Calculated properties

KBaScGe2O7 (Cc); r2SCAN with spin-orbit coupling, ΔSCF scaled to measurement; energy of Pb²⁺'s A band in absorption 4.87 eV
RbBaScGe2O7 (P21/m); r2SCAN with spin-orbit coupling, ΔSCF scaled to measurement; energy of Pb²⁺'s A band in absorption 5.09 eV